Computed values

DFT (r2SCAN) predicts that monoclinic cobalt arsenide (CoAs2) (P2_1/c) (remark: By 300 K the gap moves by over half of itself, which is too much for a theory of second order) has an electron-phonon contribution to the band gap temperature coefficient at 300 K (fixed lattice) of -0.26 meV/K, a zero-point vibrational correction to the bandgap without lattice expansion of -50 meV and a constant-volume vibrational band-gap renormalisation at 300 K of -99 meV. DFT (r2SCAN) gives monoclinic CuGaTeSe (Cc) a temperature coefficient of the band gap at 300 K of -0.26 meV/K, a ΔEg(ZPR) of -43 meV, a vibrational correction to the energy gap at 300 K including zero-point motion of -96 meV, a ΔEg (0 K → 300 K) of -53 meV and an average ion-clamped dielectric constant of 10.60. DFT (r2SCAN) gives greenockite (CdS) a temperature coefficient of the band gap at 300 K of -0.52 meV/K, a ΔEg(ZPR) of -98 meV, a vibrational correction to the energy gap at 300 K including zero-point motion of -211 meV, a ΔEg (0 K → 300 K) of -113 meV and an average ion-clamped dielectric constant of 5.40. Measurements on it find an electronic permittivity of 5.3. DFT (r2SCAN) predicts that chalcopyrite CuAlS2 has a lattice dilation term of the bandgap temperature coefficient at 300 K of -0.15 meV/K, a band gap shift due to zero-point lattice expansion of -25 meV and an implicit (lattice dilation) shift of Eg at 300 K from its static-lattice value of -48 meV.